First-principles data

HSE06 run on monoclinic Ga₂O₃, complex of a Zn-on-Ga substitution and H at an interstitial site (Zn_{Ga}–Hᵢ), charge +1, spin 1/2, on the Ga site with 4 O at a mean 1.84 Å, about C1 symmetry, nucleus: Ga with 4 O at 1.81 to 1.91 Å, 1.91 Å from the atom with the most spin (remark: the isotropic part lacks core polarization) finished: principal ⁶⁹Ga hyperfine value (smallest in size) = -63.4 MHz, principal ⁶⁹Ga hyperfine value (middle in size) = -64.9 MHz, principal ⁶⁹Ga hyperfine value (largest in size) = -67.2 MHz
r2SCAN run on Re at the coincidence-lattice interface between Cu(111) and Si-terminated 3C-SiC(111), substitutional on Cu (0.7 Å from the interface plane, one solute per 0.72 nm²), 13:9 commensurate cells, misorientation 13.9°, SiC strains -1.4% and -1.4% (remark: not checked against measurements; an idealized interface, with no sites tried inside the SiC) finished: segregation energy from a substitutional site in bulk Cu (negative if bound) = -0.80 eV
optB88-vdW//rev-vdW-DF2 run on the reaction Al(CH3CH(CH2)CH3)2(Cp)* → Al(CH3CH(CH2)CH3)(Cp)* + CH3CH(CH2)CH3* on Al-terminated D023-ZrAl3(110) (remark: the same calculation in rev-vdW-DF2 missed its lab check) finished: activation barrier from the adsorbed reactant = 0.15 eV, energy of the transition state relative to the gas-phase reactant = -1.27 eV
HSE06-D3(BJ)//r2SCAN+rVV10 run on Ge(111) whose top-layer Ge atoms each carry one Br, etch step (*Ge)3GeBr + H2O(g) → (*Ge)2GeBr(OH) + *GeH (H2O breaking the Ge-Ge back bond), A = 1.25 nm² per surface cell (remark: not checked against measurements) finished: adsorption energy before reaction (negative if bound) = -0.14 eV, reaction energy (from the separated reactants to the product) = 1.50 eV
ωB97X-D3(BJ) run on protolytic ligand substitution of Ta(CH₃)₃Cl₂(g) with CH₃C(O)OH(g) that produces Ta(CH₃C(O)O)(CH₃)₃Cl(g) and releases HCl(g) finished: reaction entropy at 298 K and 1 bar = -36.2 J/(mol K), zero-point contribution to the reaction enthalpy = -8.9 kJ/mol
r2SCAN+rVV10//rev-vdW-DF2 run on splitting of surface-bound TaBr₅ into adsorbed TaBr₄ and one bromine adatom on the silicon-terminated (10-12) face of TaSi₂ precovered with 13.8 hydrogen atoms per square nanometer, lateral cell area: 1.53 nm² (remark: the same calculation in rev-vdW-DF2 missed its lab check on clean surfaces' barriers; it may split as it lands) finished: activation barrier from the adsorbed reactant = 0.70 eV
r2SCAN run on amorphous indium gallium zinc oxide with an atomic ratio of In:Ga:Zn = 1:3:2, O atom (bonded to 1 In, 1 Ga and 2 Zn; 2.60 Å from the defect) at an O vacancy holding one H (charge +1; as H on metal; the missing O was bonded to 2 Ga and 1 Zn; nearest metals Ga at 1.8 Å, Ga at 1.9 Å, Zn at 2.2 Å, Ga at 2.9 Å and Zn at 3.4 Å) (remark: not checked against measurements; a learned potential made the glass; without the cell's charged background, about 0.2 eV higher per unit of positive charge; with the core hole its sign may differ) finished: initial-state O 1s binding-energy shift (relative to its element's mean in the defect-free film) = 0.33 eV, initial-state O 1s binding-energy shift (relative to the same atom without the defect) = 0.37 eV
PBEsol ΔSCF on r2SCAN geometries run on zircon-type ZrSiO₄, complex of a La-on-Zr substitution and a missing O atom (LaZr–VO), charge -1, atom: Zr with 7 O at 2.09 to 2.28 Å, 2.3 Å from the defect (remark: such values missed their lab check, which had only other elements) finished: core-level Zr 3d binding-energy shift (relative to the perfect crystal) = -0.76 eV
optB88-vdW on rev-vdW-DF2 geometries run on bare MgO(100), ordered monolayer of the alcohol C12H26O (R-OH → RO* + H*, R = dodecyl, H* on a surface anion), 3.25 molecules per nm², 2 per cell (remark: not checked against measurements; protons moved, so the layer isn't quite the equation's product) finished: reaction energy per molecule (from the uncoated surface and the gas, negative if favourable) = -2.07 eV
r2SCAN run on WC (P-6m2), free-standing 1.28 nm thick (0001) film, 9 atomic layers, both faces W-terminated, with 6.8 H atoms/nm² adsorbed in an ordered layer on the top face, 300 K, current along [11-20] (remark: not checked against measurements) finished: ballistic conductance per width (Fermi level shifted by -0.2 eV) = 6.26 G₀/nm, ballistic conductance per width (Fermi level shifted by -0.1 eV) = 6.15 G₀/nm, ballistic conductance per width (Fermi level shifted by +0.1 eV) = 6.44 G₀/nm, ballistic conductance per width (Fermi level shifted by +0.2 eV) = 6.68 G₀/nm
r2SCAN run on self-trapped holes (a peroxide at charge +2) in amorphous Ga-Zn oxide (Ga:Zn = 1:2), on atoms up to a few Å from an O site at the VB top, whose original bonds to Zn measured 1.94, 1.95, 1.99 and 2.04 Å (remark: a learned potential made the glass; not checked against measurements, and a related check on crystals missed; a single hole may be bound too weakly; one site in one model; the holes would rather be in the valence band) finished: effective correlation energy U = 0.60 eV
HSE06 run on wurtzite ZnO, complex of a Cu-on-Zn substitution and a S-on-O substitution (CuZn–SO), charge 0, spin 1/2, about Cs symmetry, nucleus: Zn with 3 O at 1.96 Å and 1 S at 2.25 Å, 3.66 Å from the atom with the most spin, mean of 2 alike (remark: the isotropic part lacks core polarization) finished: principal ⁶⁷Zn hyperfine value (smallest in size) = -1.98 MHz, principal ⁶⁷Zn hyperfine value (middle in size) = -2.22 MHz, principal ⁶⁷Zn hyperfine value (largest in size) = -2.68 MHz
PBEsol run on GaN in the NaCl (B1) structure containing 25% zinc and 8.33% molybdenum on the metal sites, zero stress, one Ga₃₂Zn₁₂Mo₄N₄₈ special quasirandom structure (SQS) (remark: not checked against measurements) finished: lattice constant a = 4.278 Å
HSE06 run on O vacancy near the interface of SiO₂ on Si-strained Si₀.₇₅Ge₀.₂₅(110), interface 2, depth 3.4 Å into a-SiO₂, 2 silicon neighbors (remark: one site in one model; one charge is only metastable; its rebonding leaves an atom further out short of a bond; this method missed its lab check) finished: transition level above valence band of Si0.75Ge0.25 (+2/0) = -0.43 eV, transition level below conduction band of Si0.75Ge0.25 (+2/0) = 1.32 eV, transition level above valence band of amorphous SiO2 (+2/0) = 3.44 eV, transition level below conduction band of amorphous SiO2 (+2/0) = 4.04 eV
r2SCAN+rVV10 run on α-cristobalite SiO2(101) with 4.9 NH2 per nm², band of the antisymmetric Si-C stretch of CH3 bonded to Si (mixed with the rock of CH3 bonded to Si; motion of the slab's own bonds; the lower in wavenumber of 2 such; one mode per cell) at the reacting site after the step N-H* + SiMe3(NMe2) → N-SiMe3* + HNMe2, 1.6 nm² cell (remark: one of several forms of this termination; the product may have lower forms; less sure, as it couples to atoms that were held) finished: share of the named motion in the band = 50 %
r2SCAN+rVV10 run on N-doped Pca2₁ HfO₂ with N substituting on 3.12% of the anion sublattice and compensating O vacancies on 1.56% of O sites, (111) film, biaxial strain of +2%, Hf₃₂O₆₁N₂ cell, uniform switching in which the structure passes through the tetragonal phase (remark: not checked against measurements; the tetragonal structure is distorted) finished: switching barrier = 51.6 meV per formula unit, energy of the reversed state relative to the start, with the dopants left in place = -0.1 meV per formula unit, spontaneous polarization (half the charge switched along c) = 45.2 μC/cm², spontaneous polarization (normal to the film) = 25.7 μC/cm²
RPBE//rev-vdW-DF2 run on the reaction O2* → 2 O* on Ru(10-15) precovered with 8.9 O per nm², 1.35 nm² cell (remark: not checked against measurements; the layer rearranges into a higher form than its reference, and a lower one may exist; the search may have missed a lower arrangement of the layer) finished: reaction energy (each species adsorbed separately) = -2.04 eV
PBEsol run on diffusion of the pair of substitutional Al and a vacancy on Ta sites along the (11-21) twin boundary in WC-type TaN (remark: not checked against measurements; not relaxed in its magnetic state) finished: migration barrier in the easiest direction minus the bulk's = -0.38 eV, migration barrier in the easiest direction minus the bulk's, plus the segregation energy = -2.54 eV
DD-PBE0 on HSE06 geometries run on diamond cubic Si (Fd-3m), Au on Si's site next to In on Si's site, charge +1, spin 1/2, about Cs symmetry, nucleus: Si with 4 Si at 2.35 to 2.36 Å, 3.76 Å from the atom with the most spin (remark: the isotropic part lacks core polarization) finished: isotropic ²⁹Si hyperfine coupling a = -8.49 MHz, axial ²⁹Si hyperfine coupling b (A∥ = a + 2b) = -3.02 MHz
r2SCAN+rVV10 run on TiO₂ (anatase) with mixed substitutional and interstitial Sc doping (3 in place of Ti and 1 interstitial per 16 f.u.), most favorable arrangement found, P1 symmetry, no external stress, a ≤ b in the ideal anatase frame (remark: this method missed its lab check; the cell is polar, so this may be a frozen ferroelectric's response) finished: soft-mode share of the ionic permittivity along c = 0.13
r2SCAN+rVV10 on rev-vdW-DF2 geometries run on bare Co(0001), ordered monolayer of the thiol C11H25NS (R-SH → RS* + ½ H2, R = 11-aminoundecyl), 3.81 molecules per nm², 1 per cell (remark: not checked against measurements) finished: reaction energy per molecule (from the uncoated surface and the gas, negative if favourable) = -2.71 eV, work function of the uncoated surface = 5.12 eV
HSE06 run on sapphire (Al₂O₃), complex of a Ca-on-Al substitution and H at an interstitial site (Ca_{Al}–Hᵢ), charge +2, spin 1, about C1 symmetry, nucleus: H with 1 O at 0.99 Å, part of the defect, 6.44 Å from the atom with the most spin finished: isotropic ¹H hyperfine coupling a = 0.14 MHz, axial ¹H hyperfine coupling b (A∥ = a + 2b) = 0.47 MHz, net spin on the atom (in its Voronoi cell) = 0.000 electrons
HSE06 ΔSCF on r2SCAN geometries run on amorphous indium gallium zinc oxide with an atomic ratio of In:Ga:Zn = 1:4:1, O atom (neighbours Ga at 1.90 Å (which has 4 O), Ga at 1.99 Å (5 O), In at 2.14 Å (6 O), In at 2.60 Å (5 O); 2.51 Å from the defect) at an O vacancy (charge 0; the missing O was bonded to 1 In and 2 Ga; nearest metals Ga at 1.3 Å, In at 1.9 Å, Ga at 2.0 Å, Zn at 3.3 Å and Ga at 3.4 Å) (remark: not checked against measurements; a learned potential made the glass) finished: core-level O 1s binding-energy shift (relative to its element's mean in the defect-free film) = -0.04 eV
r2SCAN run on amorphous indium-gallium oxide (1:5 In:Ga), O atom (bonded to 3 Ga; 2.75 Å from the defect) at an O vacancy (charge +2; the missing O was bonded to 3 Ga; nearest metals Ga at 2.1 Å, Ga at 2.5 Å, Ga at 2.8 Å, Ga at 3.1 Å and Ga at 3.2 Å) (remark: not checked against measurements; a learned potential made the glass; without the cell's charged background, about 0.2 eV higher per unit of positive charge; with the core hole its sign may differ) finished: initial-state O 1s binding-energy shift (relative to its element's mean in the defect-free film) = 0.12 eV, initial-state O 1s binding-energy shift (relative to the same atom without the defect) = 0.17 eV
r2SCAN run on Mg-substituted 3C-SiC (F-43m) at a doping level of 1.5×10²¹ atoms/cm³ (3.12% of C lattice positions), ordered neutral dopants, r2SCAN lattice parameters of the pristine host, site symmetry 3m, spin-orbit coupling neglected (remark: not checked against measurements; another form is close in energy, and other methods may prefer it; the conduction band edge is ill-defined) finished: shift on doping of the lowest level into which the conduction band edge splits = -0.275 eV, spectral weight of the lowest level into which the conduction band edge splits = 26 %, shift on doping of the second-lowest level into which the conduction band edge splits = 0.037 eV, spectral weight of the second-lowest level into which the conduction band edge splits = 39 %, shift on doping of the third-lowest level into which the conduction band edge splits = 0.078 eV, spectral weight of the third-lowest level into which the conduction band edge splits = 31 %
transition-state theory on r2SCAN+rVV10 run on Si0.5Ge0.5(100)-(2×1), with one H on each dimer atom, etch step (*Si)2(*SiH)Ge(OH) + H2O(g) + H2O(g) → (*Si)2Ge(OH)2 + *SiH2 + H2O(g) (H2O breaking the Ge-Si dimer bond, with a second H2O as the proton's relay), at the Ge that starts bonded to O at 1.81, Si at 2.40, Si at 2.41 and Si at 2.46 Å, whose 2.46 Å bond breaks, 1.22 nm² cell (remark: this method missed its lab check on barriers; a lower path may exist; one random arrangement of the alloy; the saddle may be that of another motion) finished: log10 of the rate constant of crossing the barrier in s⁻¹ (from the adsorbed state, 25 °C) = -13.6, log10 of the rate constant of crossing the barrier in s⁻¹ (from the adsorbed state, 250 °C) = -2.6, log10 of the rate constant of crossing the barrier in s⁻¹ (from the adsorbed state, 600 °C) = 3.2
PBE0-D3(BJ) on r2SCAN+rVV10 geometries run on amorphous TiO2, reaction Ti-O + CH3OH → Ti-OCH3 + H-O of one molecule with one Ti-O bond, at one 1.97 Å bond picked as typical, with the attacked Ti bonded to 6 O, and the leaving O to 3 Ti at angles of 102° and 145° to the bond (remark: a learned potential made the glass) finished: calculated gap of the cell at Γ (before the molecule comes) = 4.97 eV, calculated gap of the cell at Γ (with the molecule beside it, before it reacts) = 4.82 eV
harmonic transition-state theory on rev-vdW-DF2 run on reaction CoH(PF₃)₄* → CoH(PF₃)₃* + PF₃* on the Co/Si termination of CoSi(100) precovered by I at 3.8 per nm², lateral cell area: 1.56 nm² (remark: this method missed its lab check on clean surfaces' barriers; the search may have missed a lower arrangement of the layer; may be too fast, as any rise to the separated fragments isn't counted) finished: log10 of the forward rate constant in s⁻¹ (200 °C) = -1.4, log10 of the forward rate constant in s⁻¹ (300 °C) = 1.0, log10 of the forward rate constant in s⁻¹ (400 °C) = 2.7, log10 of the reaction probability per collision from the gas (300 °C, if the layer doesn't block it) = -11.1
r2SCAN run on an extra V atom in amorphous Ta2N, relaxed from the largest voids, mean over sites (remark: not checked against measurements; a learned potential made the glass; the glass settled further at some sites) finished: solution energy (against bulk V) = -0.36 eV
DD-PBE0 on HSE06 geometries run on h-BN (P6₃/mmc, hexagonal), complex of a B-on-N antisite and H at an interstitial site (B_{N}–Hᵢ), at the measured lattice, charge 0, spin 1/2, about Cs symmetry, nucleus: B with 3 N at 1.44 to 1.45 Å, 3.96 Å from the atom with the most spin, mean of 2 alike finished: isotropic ¹¹B hyperfine coupling a = 8.79 MHz, axial ¹¹B hyperfine coupling b (A∥ = a + 2b) = 1.38 MHz, quadrupole coupling eQVzz/h of ¹¹B = 3.70 MHz, net spin on the atom (in its Voronoi cell) = 0.008 electrons
rev-vdW-DF2 run on reaction Ni(dmap)* → Ni* + dmap* on Al-terminated NiAl(100), dmap: 1-dimethylamino-2-propoxide finished: Ni-N distance in the transition state (breaking bond) = 2.76 Å, magnitude of the transition state's imaginary frequency (rigid slab) = 62 cm-1, net Bader charge on the adsorbate in the transition state = -2.65 e, zero-point correction to the forward barrier = -0.06 eV
HSE06 on r2SCAN geometries run on amorphous indium-zinc oxide (1:5 In:Zn), O atom (bonded to 1 In and 3 Zn; 3.01 Å from the defect) at interstitial H (charge -1; as a hydroxyl; nearest metals Zn at 2.4 Å, Zn at 2.4 Å, Zn at 2.5 Å, Zn at 2.6 Å and Zn at 2.6 Å) (remark: such values missed their lab check; a learned potential made the glass; it may ionize in a larger cell; metals trap two of the electrons, and in HSE06 such forms are almost never as stable as charge +1; includes a lasting rearrangement of the glass) finished: quadrupole coupling C_Q of ¹⁷O = -2.53 MHz